First-principles data

α-cristobalite SiO2(101) with 4.9 single silanols per nm², band of the bend of OH bonded to Si (mixed with the Si-O stretch of OH bonded to Si; motion of the slab's own bonds; the lower in wavenumber of 2 such; one mode per cell) at the reacting site before the step O-MoCl4* + BEt3 → O-MoEtCl3* + BEt2Cl (earlier: MoCl5 binds at O-H and loses Cl as HCl), 1.6 nm² cell
functional: rev-vdW-DF2
remark: such values missed their lab check in r2SCAN+rVV10
harmonic frequency: 874 1/cm